Simulation summary

| Formula | Symmetry | Method | Magnetic moment per atom [μB per atom] |
|---|---|---|---|
| Pb2TeI2 | R-3m | HSE06+D3 | 0.0 |
| Cu4Pd10Ta | C2/m | r²SCAN | 0.0 |